Computed values

Formula; Symmetry; Functional; Result
cubic LuYRh4; F-43m; r2SCAN+rVV10; "share of sunlight that a flat surface absorbs 33 %; plasmonic quality −ε1/ε2 at 633 nm 0.49; reflectance at 633 nm 68 %; transmittance of daylight through a film 10 nm thick 19 %; contrast of the reflectance between polarisations at 633 nm 0 points; mean ε2 of the transitions between bands from 800 to 2500 nm 60.8"
orthorhombic CaPtSb; Pnma; r2SCAN; "share of sunlight that a flat surface absorbs 53 %; plasmonic quality −ε1/ε2 at 633 nm 0.00; reflectance at 633 nm 35 %; transmittance of daylight through a film 10 nm thick 38 %"